DFT results

sapphire (Al₂O₃), (Cl(O) + Cl(O)) complex, charge 0, atom: Cl with 3 Al at 2.12 to 2.30 Å, 1 Cl at 2.66 Å and 4 O at 2.67 to 2.72 Å, part of the defect / HSE06 ΔSCF on r2SCAN geometries (remark: such values missed their lab check, which had only other elements) / core-level Cl 2p binding-energy shift (relative to Cl on O's site at charge +1) -1.11 eV